{"compound": "SrNaRbBr₄", "space_group": "P2₁/m, monoclinic", "method": "r²SCAN+rVV10", "computed E_g [eV]": 4.51}
{"compound": "Zn₂Ir₃Hf₂", "space_group": "C2/m, monoclinic", "method": "r2SCAN", "D(E_F) [per eV per atom]": 0.40}
{"compound": "BiPd₉Sb₂", "space_group": "P4/mmm, tetragonal", "method": "r2SCAN", "mean Bader effective charge Q_B of Pd [e]": -0.21, "mean Bader effective charge Q_B of Bi [e]": 0.63, "mean Bader effective charge Q_B of Sb [e]": 0.61}
{"compound": "NiSbF5", "space_group": "P-1", "system": "121Sb Mössbauer spectrum", "method": "r2SCAN", "Sb Mössbauer isomer shift with respect to InSb [mm/s]": -7.27, "Sb quadrupole interaction eQV_zz [mm/s]": 11.15, "EFG V_zz (Sb) [×10²¹ V/m²]": -25.4, "η of the EFG at Sb": 0.64}
{"compound": "Mn₄Be₃Si₃O₁₂Te", "space_group": "P4̄3n, cubic", "method": "r²SCAN+U", "V/N [A^3/atom]": 13.0}
{"compound": "In₇Pd₂Y", "space_group": "I4/mmm, tetragonal", "method": "r2SCAN", "V/N [A^3/atom]": 22.8}
{"compound": "Pd2Ag6Au", "space_group": "P42/mnm", "method": "r2SCAN", "ρλ along the worst axis [×10⁻¹⁶ Ω m²]": 11.6}
{"compound": "Hf₄GeAs", "space_group": "P4/mcc, tetragonal", "method": "r2SCAN", "CIE 1976 lightness": 76, "redness (a*)": -1, "colour coordinate b*": 5, "CIELAB chroma C*": 5}
{"compound": "LaCa₂Sr₆", "space_group": "P1̄, triclinic", "method": "r2SCAN", "La magnetic moment [μ_B]": 0.29}
{"compound": "Zr₆CN₅", "space_group": "C2/m, monoclinic", "method": "r2SCAN", "C44 [GPa]": 185, "C55 [GPa]": 183, "C66 [GPa]": 162, "C15 [GPa]": -29.2, "C25 [GPa]": 32.8, "C35 [GPa]": -1.4}
{"compound": "Ta₃TeI₄Cl₃", "space_group": "P3m1, trigonal", "method": "r²SCAN + SOC", "r2SCAN+SOC band gap [eV]": 0.96}
{"compound": "CuMoTi", "space_group": "P4/nmm, tetragonal", "method": "r2SCAN", "remark": "metallic, and in good metals electrons carry most of the heat", "Wiedemann–Franz estimate of κ_e at T = 300 K [W/(m·K)]": 57, "Pugh's ratio B/G": 2.11, "longitudinal wave velocity [km s⁻¹]": 6.15, "transverse elastic wave velocity v_t [km s⁻¹]": 3.31, "average acoustic velocity [km s⁻¹]": 3.70, "θ_Debye [K]": 452, "minimum lattice thermal conductivity [W/(m·K)]": 1.2}
{"compound": "ZnAu₂Ca₃", "space_group": "P4/mmm, tetragonal", "method": "r2SCAN", "optical absorption per unit volume of a small spherical particle in water between 400 and 700 nm [μm²/μm³]": 41, "optical absorption per unit volume of a small spherical particle in water between 700 and 1350 nm [μm²/μm³]": 3.7}
{"compound": "Fe₃TaTi₂", "space_group": "P4/mmm, tetragonal", "method": "r2SCAN", "mean Bader effective charge Q_B of Ti [e]": 1.26, "mean Bader effective charge Q_B of Ta [e]": 0.81, "mean Bader effective charge Q_B of Fe [e]": -1.11}
{"compound": "InNa₂K₃Br₆", "space_group": "C2/m, monoclinic", "method": "r²SCAN+rVV10", "mean Bader effective charge Q_B of K [e]": 0.83, "mean Bader effective charge Q_B of Na [e]": 0.88, "mean Bader effective charge Q_B of In [e]": 0.70, "mean Bader effective charge Q_B of Br [e]": -0.83}
{"compound": "NbRh6Sn", "space_group": "P4/mmm", "method": "r2SCAN", "average imaginary part of the interband relative permittivity (800–2500 nm)": 52}